1. amorphous SiO2 grafted with 4.1 Si-CH3 per nm², one impact of a neutral 15 eV Ar atom, incident along the normal, aimed at a point 0.1 Å from the highest Si atom, on a line that passes 1.28 Å from H 1.7 Å above the top and 1.40 Å from C 0.8 Å above the top, slab at 0 K, at the moment of the greatest force on the projectile: r2SCAN molecular dynamics (remark: one trajectory, not a mean; a learned potential made the glass) F_projectile 18.1 eV/Å, separation between the projectile and its nearest Si neighbour 1.79 angstrom, projectile depth coordinate measured from the host's highest atom (positive into the solid) -1.18 angstrom